DFT results

formula & system & theory & remark & lower limit of log10 of the uptake rate on Cu(111) over that on SiO2 (250 °C) & lower limit of log10 of the uptake rate on Cu(111) over that on SiO2 (350 °C) & upper limit of log10 of the uptake rate on Cu(111) over that on SiO2 (250 °C) & upper limit of log10 of the uptake rate on Cu(111) over that on SiO2 (350 °C) \\
\hline
clean Cu(111) surface versus an a-SiO$_{2}$ surface with 4.1 OH groups per nm² & initial uptake of tetraisopropoxohafnium after the inhibitor acetylacetone (enol) (100 Pa; a layer with a one-molecule gap in each cell wherever it stays), at 10 Pa precursor & transition-state theory on optB88-vdW//r²SCAN+rVV10 (no better than guessing on published processes) & r2SCAN+rVV10 missed its lab check on sticking probabilities; first steps on ideal surfaces, not a film's selectivity; one patch of a glass that a learned potential made; the limits are for a further step that takes 1 s or no time; the slab has a lower form; this approach missed its lab check on selectivity; uptake on Cu(111) may be too low & -1.0 & -2.1 & 0.0 & -0.1 \\